Calculated properties

formula  symmetry  system  theory  remark  result
interstitial oxygen close to the interface between SiO2 and GaN(1-100)  -  0.5 Å into the amorphous SiO2 from interface 1, bonded to 2 Si at charge 0  HSE  one site in one model; shallow levels aren't counted; the defect moves or rebonds away from this site  equilibrium defect charge state across the full band gap of GaN 0.00 e
AlN  F-43m  Ca on Al's site at the intrinsic stacking fault on (111), charge -1  HSE06 on r2SCAN geometries (VASP)  not checked against measurements; uncertain by about 0.02 eV from the potential step across the fault  dopant segregation energy at the site closest to the fault plane, taken from the side of the polar fault with the lower dopant energy, negative values meaning segregation is favored 0.195 eV; minimum segregation energy over sites near the planar fault, for the side of the polar fault on which the defect has the lower energy, negative if bound to the fault -0.083 eV
InGaZnO4 (amorphous, quench rate = 3 K/ps)  -  In atom (neighbours O at 2.12, 2.14, 2.15, 2.16, 2.25 and 2.29 Å; nearest metal Ga at 3.17 Å; 4.9 Å from the defect) at an O vacancy holding one H (charge 0; as H on metal; the missing O was bonded to 2 In and 1 Zn; nearest metals In at 1.9 Å, In at 2.1 Å, Zn at 2.1 Å, Ga at 3.3 Å and Zn at 3.4 Å)  LAK on r2SCAN geometries  a learned potential made the glass; it may ionize in a larger cell; this form is never the stable one in HSE06  s-like net spin within the atom's PAW radius 0.007 electrons; p-electron spin moment of the atom within its PAW sphere 0.004 electrons; d component of the site-projected spin magnetisation (PAW sphere) 0.001 electrons
RuTi  Pm-3m  Zn migration by the vacancy mechanism, on Ti's site, paired with a vacancy of Ti  optB86b-vdW on r2SCAN geometries  not checked against measurements; may not be converged with the cell's size  solute–vacancy binding enthalpy at 0 K (positive when the pair is bound) -0.36 eV
pristine Co(0001)  -  O atom (in CO; bonded to C; one of 2 alike) of the adsorbed product of the step Co(C5H5)(CO)* → Co(C5H5)* + CO* (earlier: CoCp(CO)2 dissociates at its bond to CO), coverage 1.19 × 10¹⁴ cm⁻²  RPBE ΔSCF on r2SCAN+rVV10 geometries  not checked against measurements; the product may have lower forms  ΔE_B(O 1s) + Φ(adsorbate-free surface), relative to gaseous (C5H5)Co(CO)2, O bonded to C -2.12 eV
zircon-type HfO4Si  -  oxygen vacancy adjacent to a fluorine substitutional on oxygen, charge -2, spin 1/2, about Cs symmetry, nucleus: Si with 4 O at 1.64 to 1.70 Å, 2.74 Å from the atom with the most spin  PBEsol on HSE06 geometries  the isotropic part lacks core polarization  isotropic hyperfine interaction with the ²⁹Si nucleus 7.07 MHz; axial spin-dipolar term b of the ²⁹Si A-tensor (A∥ = a_iso + 2b) 0.57 MHz
the aqueous conversion of [Ni(C3H4N2)2(OH)(H2O)3]⁺ (octahedral, triplet, ligand bound by 2 ring N, protonated at ring N ×2) to [Ni(C3H3N2)(C3H4N2)(H2O)4]⁺ (octahedral, triplet, ligand bound by 2 ring N, protonated at ring N)  -  balanced by liquid water; ligand, in any protonation state: imidazole  ωB97M-V/SMD//B3LYP-D4 with 12 explicit outer waters and a learned potential's vibrations  not checked against measurements; unsure by about 10 kJ/mol  standard ΔG at 25 °C 16.0 kJ mol⁻¹
In-Ga-Zn oxide (amorphous, 5:1:6 metal atomic ratio)  -  Zn atom (bonded to 4 O; 3.94 Å from the defect) at an O vacancy holding one H (charge -1; as H on metal; the missing O was bonded to 4 In; nearest metals In at 1.5 Å, In at 2.1 Å, In at 2.2 Å, In at 2.5 Å and Zn at 3.7 Å)  r²SCAN  such values missed their lab check; a learned potential made the glass; it may ionize in a larger cell; metals trap two of the electrons, and in HSE06 such forms are almost never as stable as charge +1  C_Q(⁶⁷Zn) 24.5 MHz; quadrupolar asymmetry parameter η_Q 0.51